Calculated properties

An O atom (bonded to 1 In, 1 Ga and 1 Zn; 3.02 Å from the defect) at an O vacancy with one H 2.8 Å away (charge -1; as H on metal; the missing O was bonded to 2 Ga and 2 Zn; the metals nearest to the vacant site are Ga at 1.5 Å, Ga at 1.6 Å, Zn at 2.5 Å, Zn at 2.8 Å and Ga at 3.6 Å) in reduced-density amorphous InGaZnO4 (ρ = 5.24 g cm⁻³) was studied in r²SCAN (remark: such values missed their lab check; a learned potential made the glass; metals trap two of the electrons, and in HSE06 such forms are almost never as stable as charge +1; the sign means little, as η is near 1), where its C_Q(¹⁷O) equals -4.22 MHz and its asymmetry η_Q of the quadrupole coupling tensor equals 0.95.